First-principles data

GFN1-xTB (tight binding) predicts that B6 N5 P1 (R3, #146) has a volume of 7 Å³/atom. GW (G0W0 from LDA) gives C2 Pb1 Si1 (P-4m2, #115) (on the lattice of SnSiC2) a calculated band gap of 1.7 eV. LDA gives Cu1 Pt1 Sn2 (P-3m1, #164) (-1% biaxial strain in the (0001) plane) a density of states within about 0.2 eV of the Fermi level of 0.323 states/eV per atom, a mean Fermi velocity of 10.10 10⁵ m/s, an energy relative to the unstrained cell of 2.311 meV/atom and a mean in-plane stress, positive in tension of -1.948 GPa. r2SCAN+rVV10 predicts that Cs2Te (P63/mmc) has a volume of 47 Å³/atom. GFN1-xTB (tight binding) gives Ge1 Sn9 (R3m, #160) a shear modulus (Hill average) of 18.22 GPa, a Young's modulus (Hill average) of 49.56 GPa, an elastic constant C11 of 86.54 GPa, an elastic constant C12 of 46.24 GPa, an elastic constant C13 of 44.48 GPa and an elastic constant C33 of 88.57 GPa. MACE-MPA-0 (machine-learned potential) gives Ag2 Cu1 Mn1 (P4/mmm, #123) (remark: not the ground state; without LO-TO splitting) a top optical phonon of 189 cm-1. PBE gives Al1 Ga1 In1 P3 (P3m1, #156) (on the lattice of InGaAlAs3) a mean distance to the nearest neighbour of 2.502 Å and a mean distance from the P site to its 4 nearest neighbours of 2.553 Å. PBEsol predicts that LiNbO3 (P21/c) (+2% uniaxial strain along [010]) (remark: doubtful) has a hole mass (harmonic mean over directions) of 3.382 m_e. PBEsol predicts that Pb2C (Imma) has a volume of 24 Å³/atom. PBEsol predicts that Ga1 O6 Sr2 Ta1 (C2/m, #12) has a calculated band gap of 4.0 eV. PET-OMat-S (machine-learned potential) predicts that Ba2 Fe3 La1 O9 (P-3m1, #164) (at 5 GPa) has a volume of 12 Å³/atom. TPSS gives AgAl (P-6m2) a density of states within about 0.2 eV of the Fermi level of 0.237 states/eV per atom and a mean Fermi velocity of 10.12 10⁵ m/s.